| Formula | Space group | Case | Theory | Theoretical smallest direct gap [eV] |
|---|---|---|---|---|
| KNaHg2Br6 | R-3 | - | HSE06 | 3.235 |
| Mo$_2$SeTe$_3$ | C2/m, no. 12 | nanosheet, 2-layer slab | rMS-RPBEl | 1.101 |